Calculated properties

Q: What does r²SCAN+D4 give for a neutral Al vacancy (next to 1 Al and 3 Te) in Al2TeSe (R3m) (52-atom cell, from the pure elements) (remark: doubtful: it includes the strain energy of another functional's geometry)?
A: The defect formation energy is 2.32 eV.

Q: What does optB88-vdW give for neutral Te on the Se site (next to 3 Mo) in MoTiSe2Te2 (P3m1, trigonal) (relative to the pure elements, supercell of 24 atoms) (remark: doubtful: it includes the strain energy of another functional's geometry)?
A: The defect formation energy is 0.67 eV.

Task: estimate the DFT-PBE result for the neutral In vacancy (site 2 of 3) in ordered In1.5Al0.5O3 (R3, rhombohedral) (relative to the pure elements, supercell of 40 atoms).
Answer: defect formation energy 7.38 eV

Q: What does DFT-PBE give for neutral interstitial Al in indium gallium aluminum oxide InGaAl2O6 (R3, rhombohedral) (relative to the pure elements, supercell of 40 atoms)?
A: The defect formation energy is 3.19 eV.

Task: estimate the PET-OMat-S (machine-learned potential) result for the neutral P vacancy (site 2 of 5) in ordered Ga0.2Al0.8P (Cm, monoclinic) (relative to the pure elements, supercell of 30 atoms).
Answer: defect formation energy 3.67 eV

Q: What does optB88-vdW give for neutral Zn on the Mg site in MgZnSi2O6 (R3, rhombohedral) (relative to the pure elements, supercell of 40 atoms) (remark: doubtful: it includes the strain energy of another functional's geometry)?
A: The defect formation energy is 3.28 eV.

Q: What does PET-OMat-S (machine-learned potential) give for the neutral H interstitial in barium calcium gallium oxide BaCaGa4O8 (Imm2, orthorhombic) (relative to the pure elements, supercell of 28 atoms)?
A: The defect formation energy is 0.92 eV.

Task: estimate the DFT-PBEsol result for the neutral Se vacancy in Mg3S2Se (I-4m2, tetragonal) (relative to the pure elements, supercell of 30 atoms).
Answer: defect formation energy 3.79 eV

Task: estimate the DFT-PBE result for neutral Si on the Ti site in titanium nickel silicide TiNiSi4 (R-3m, rhombohedral) (relative to the pure elements, supercell of 24 atoms) (remark: doubtful: it includes the strain energy of another functional's geometry).
Answer: defect formation energy 3.28 eV

Task: estimate the PBEsol+D3(BJ) result for a neutral Sb vacancy (site 1 of 6) in Sb6SeTe8 (P1) (30-atom cell, from the pure elements) (remark: doubtful: it includes the strain energy of another functional's geometry).
Answer: defect formation energy 1.75 eV

Q: What does DFT-PBE give for the neutral Si vacancy (site 5 of 5) in Si5C3Ge2 (Cm, monoclinic) (relative to the pure elements, supercell of 30 atoms)?
A: The defect formation energy is -0.10 eV.

Task: estimate the SevenNet-l3i5 (machine-learned potential) result for neutral interstitial Li in cubic perovskite barium lithium fluoride (relative to the pure elements, supercell of 40 atoms).
Answer: defect formation energy 1.20 eV

Q: What does SevenNet-l3i5 (machine-learned potential) give for a neutral H vacancy in NaOH (Pbcm) (24-atom cell, from the pure elements)?
A: The defect formation energy is 2.70 eV.

Task: estimate the DFT-PBE result for the neutral O vacancy (site 3 of 4) in rhenium molybdenum oxide Re2MoO9 (Cmmm, orthorhombic) (relative to the pure elements, supercell of 24 atoms) (remark: doubtful: it includes the strain energy of another functional's geometry).
Answer: defect formation energy 3.49 eV

Task: estimate the DFT-r2SCAN result for the neutral Mg vacancy in magnesium zinc selenide MgZn2Se3 (P3m1, trigonal) (relative to the pure elements, supercell of 24 atoms).
Answer: defect formation energy 5.15 eV

Task: estimate the DFT-PBEsol result for the neutral As vacancy (site 1 of 4) in ordered Ga0.75Al0.25As (P3m1, trigonal) (relative to the pure elements, supercell of 32 atoms).
Answer: defect formation energy 3.53 eV